| Compound | Space group | Case | Method | Computed E_gap [eV] | lab value |
|---|---|---|---|---|---|
| NbW | Cmmm | (010) surface, 20.5 Å film | PBEsol+SOC | 0.00 | - |
| SnGe3 | No. 156 | - | MS2 | 0.00 | - |
| TiSnS4 | - | (110)-cut slab, roughly 8 angstroms thick, using the ordered phase's crystallographic axes, outermost sulfur atoms replaced by tellurium | HSE06 | 0.75 | - |
| TiSi | No. 65 | (010) facet, 10.3 Å thin film | PW91 | 0.00 | bulk TiSi (Pnma): band gap = 0 eV (metallic, no gap) |
| CuGaSeS | No. 123 | - | GGA-PBEsol | 0.00 | CuGaSeS (I-42d): optical gap = 1.92 eV (temperature not clearly stated, probably 77 K, absorption) |
| ZnCdO2 | No. 123 | (110) facet, 4.6 Å thin film | PBEsol+D4 | 0.00 | - |
| AgAu | P4/mmm | (101) surface, 7.0 Å film | r²SCAN | 0.00 | - |
| ScInO3 | R-3 | (11-20) surface, 10.7 Å film | HSE06 | 3.91 | - |
| NaCl-type LiH | - | (110) facet, 9.8 Å thin film | rSCAN | 3.40 | - |
| TiGeSi2N4O2 | No. 1 | - | GGA-PBE | 2.57 | - |
| 2H-SiC | P63mc | (11-20) surface, 7.7 Å film, hydrogen-capped | LDA | 2.90 | bulk SiC (2H, P63mc): band gap = 3.2 eV |
| HfZrO4 | Pc | (010) surface, 15.9 Å film | PBE0@PBE | 6.41 | - |